Simulation summary

compound	system	theory	remark	result
V_O with added S near the a-Al2O3/a-InGaZn4O7 interface	0.2 Å from interface 1 on the amorphous Al2O3 side	TASK	one site in one model; a metastable level in HSE06; includes a wider rearrangement of the stack; the same calculation in HSE06 missed its lab check	trap energy E_T − E_V for the +4/+3 transition, with respect to the a-InGaZn4O7 valence band 1.11 eV
V_O with added S near the a-HfO2/a-InGaZn4O7 interface	0.6 Å from interface 1 on the amorphous InGaZn4O7 side	r²SCAN	one site in one model; one charge is only metastable; the glass itself may hold the carrier; includes a wider rearrangement of the stack; the same calculation in HSE06 missed its lab check	trap energy E_T − E_V for the +2/+1 transition, with respect to the a-InGaZn4O7 valence band 1.82 eV